Simulation summary

Q: What does HISS give for an extra H₂O molecule, whole or dissociated into two OH groups, in amorphous Ga-Zn oxide (Ga:Zn = 1:2) (at a site beside a void where it rests at charge 0 as two hydroxyls, with O bonded to Ga at 1.98 Å, Zn at 2.06 Å, Zn at 2.11 Å, and O bonded to Zn at 2.03 Å, Zn at 2.08 Å, Zn at 2.09 Å, Fermi level at the conduction band minimum, against water vapour) (remark: a learned potential made the glass; not checked against measurements, and a related check on crystals missed; without dispersion; one site in one model)?
A: The E_f (q = 0) is -1.33 eV.

Q: What does r2SCAN give for polar orthorhombic (Pca21) Hf0.5Zr0.5O2 with Sr on 3.12% of the cation sites and compensating vacancies on 1.56% of the O sites (clamped to the polar phase's (001) plane at -2% biaxial strain, in its own lowest orientation, one quasi-random Zr16Hf15SrO63 cell) (remark: not checked against measurements)?
A: The energy difference from the polar Pca2_1 film, E − E_film(Pca2_1) is -22.9 meV per formula unit.

Q: What does rev-vdW-DF2 give for H2O2 over W(110) half covered by a (2×1) O adlayer in threefold hollows (coverage 0.88 per nm², reacted: split into 2 × OH (on W), 1 O-O bond opened) (remark: not checked against measurements; other products may be lower)?
A: The reactive adsorption energy relative to the gas-phase molecule (negative = exothermic) is -5.66 eV.

Q: What does rev-vdW-DF2 give for NH3 on Ir(100) (remark: this method missed its lab check)?
A: The chemisorption or physisorption energy (negative if bound) is -1.39 eV.